Simulation summary

Task: estimate the r2SCAN meta-GGA result for a Ni substitutional in cubic diamond (carbon).
Answer: distance from the Ni atom to its nearest neighbour, C (charge +1) 1.74 Å, displacement of the Ni atom from the lattice site (charge +1) 0.09 Å, distance from the Ni atom to its nearest neighbour, C (charge -1) 1.75 Å, displacement of the Ni atom from the lattice site (charge -1) 0.00 Å, distance from the Ni atom to its nearest neighbour, C (charge -2) 1.74 Å and displacement of the Ni atom from the lattice site (charge -2) 0.11 Å